Calculated properties

At the MACE-MPA-0 (machine-learned potential) level, the (110) surface of Hf2CN (P4/mmm) (6.8 Å film) shows a surface energy σ of 1.8 J/m².
According to PBE+D3(BJ), the (0001) surface of α-quartz germanium(IV) oxide (P3_221) (film thickness 9.5 Å) (remark: doubtful: it includes the strain energy of another functional's geometry) has a surface energy σ of 1.2 J/m².
At the PET-OMAD-S (machine-learned potential) level, the (100) surface of orthorhombic titanium monosilicide (TiSi) (Cmmm) (film thickness 14.5 Å) shows a surface energy σ of 1.7 J/m².
According to RPBE, the (11-20) surface of In4NP2As (R3m) (10.1 Å film) (remark: doubtful: it includes the strain energy of another functional's geometry) has a surface energy σ of 0.3 J/m².